Within r2SCAN, MgAs$_{2}$O$_{4}$ (P4$_{2}$/mbc) is found to have an energy separation ΔE to the next valence band of 0.00 eV.
Within r2SCAN, K2LaPrO4 (potassium lanthanum praseodymium oxide) (P2/m, No. 10) is found to have an energy separation ΔE to the next valence band of 0.06 eV.
indium(I) iodide (Cmcm) was studied in r2SCAN+rVV10, where its energy separation ΔE to the next valence band equals 0.79 eV.
Within r2SCAN+rVV10, Ba4SbAsCl2 (P2/m, No. 10) is found to have an energy separation ΔE to the next valence band of 0.08 eV.
NaBaNiH$_{3}$ (P6$_{3}$/mmc) was studied in r2SCAN, where its energy separation ΔE to the next valence band equals 0.30 eV.
Tl$_{3}$Y$_{2}$BiSe$_{6}$ (C2/m) was studied in r2SCAN+rVV10, where its energy separation ΔE to the next valence band equals 1.06 eV.
C18H20N2O14S2 (P-1) was studied in r2SCAN+rVV10, where its energy separation ΔE to the next valence band equals 0.25 eV.
Within r2SCAN+rVV10, anti-CdCl2-type cesium oxide (R$\bar{3}$m) is found to have an energy separation ΔE to the next valence band of 0.15 eV.
YCuSnSe$_{3}$ (P2$_{1}$/m) was studied in r2SCAN, where its energy separation ΔE to the next valence band equals 0.00 eV.
Within r2SCAN+rVV10, Hg7P4Br6 (P21/c) is found to have an energy separation ΔE to the next valence band of 0.00 eV.
Li$_{5}$GeP$_{3}$ (P2$_{1}$/c) was studied in r2SCAN, where its energy separation ΔE to the next valence band equals 0.00 eV.
Cs2TlIrBr6 (Fm-3m) was studied in r2SCAN+rVV10, where its energy separation ΔE to the next valence band equals 0.00 eV.